Calculated properties

## VNbO4 in Cmmm, spins alternating (110) planes
PBE+U results
remark: doubtful: it includes the strain energy of another functional's geometry
energy difference E − E_FM (reference initialized as FM): -19.58 meV per V atom